Calculated properties

O solute at the fcc Rh Σ5 (001) twist grain boundary, one segregated atom for every 0.72 nm² of boundary / r²SCAN (remark: this method missed its lab check) / E_seg at the most stable segregation site, relative to an interstitial site in bulk Rh (negative if bound): -1.05 eV